DFT results

* Na₄SiO₄ in I4̄, #82: DFT-r2SCAN theoretical E_g 2.66 eV
* Bi₂Sr₂Te₅ in P3̄m1, #164: r2SCAN+rVV10 theoretical E_g 0.86 eV
* Hf₄SrO₉ in I4̄, #82: DFT-HSE06 theoretical E_g 5.73 eV
* 1T-SnSe2 in P-3m1: DFT-HSE06 theoretical E_g 1.30 eV; vs observed: band gap = 1.0 eV (CdI2 type (C6), indirect)